First-principles data

With PET-OMAD-S (machine-learned potential), we obtain for the (11-20) surface plane of Au2SnBi (space group No. 187) (film thickness 8.9 Å) a surface energy of 0.64 J/m2.

Calculations on the (100) surface of TaNi2Al5 (space group I4/mmm) (7.9 Å film) with DFT (PBEsol) yield a surface energy of 1.91 J/m2.

With DFT (PBEsol), we obtain for the (001) surface of SrP2 (space group P21/c) (11.9 Å film) (remark: doubtful: the cells may differ in a second way, such as a distortion that only some of them made, so their differences needn't come from the stated change) a surface energy of 0.75 J/m2.

With DFT (PBEsol), we obtain for the (110) surface plane of NiSi (space group No. 123) (film thickness 9.2 Å) a surface energy of 1.21 J/m2.